Computed values

formula & space group & case & functional & remark & result \\
\hline
L12 TaRh3 & - & r²SCAN geometry & HSE & - & areal ballistic conductance for transport normal to the (001) plane 0.669 ×10¹⁵ S/m²; areal ballistic conductance for transport normal to the (110) plane 0.651 ×10¹⁵ S/m²; areal ballistic conductance for transport normal to the (111) plane 0.658 ×10¹⁵ S/m² \\
V3Ga2N & P4132 & r²SCAN geometry & LAK & a lower, magnetic state may exist & areal ballistic conductance for transport normal to the (001) plane 0.161 ×10¹⁵ S/m²; areal ballistic conductance for transport normal to the (110) plane 0.163 ×10¹⁵ S/m²; areal ballistic conductance for transport normal to the (111) plane 0.165 ×10¹⁵ S/m² \\
MoGe2 & Pnma & r2SCAN structure, axes b < a < c & r²SCAN with spin–orbit coupling & - & areal ballistic conductance for transport normal to the (001) plane 0.0710 ×10¹⁵ S/m²; areal ballistic conductance for transport normal to the (100) plane 0.0669 ×10¹⁵ S/m²; areal ballistic conductance for transport normal to the (010) plane 0.0762 ×10¹⁵ S/m²; areal ballistic conductance for transport normal to the (110) plane 0.0754 ×10¹⁵ S/m²; areal ballistic conductance for transport normal to the (101) plane 0.0717 ×10¹⁵ S/m²; areal ballistic conductance for transport normal to the (011) plane 0.0776 ×10¹⁵ S/m² \\
orthorhombic NiSi & Pnma & - & r²SCAN & not checked against measurements & areal ballistic conductance for transport normal to the (111) plane 0.612 ×10¹⁵ S/m²; average Sharvin conductance per unit area over all plane orientations 0.598 ×10¹⁵ S/m² \\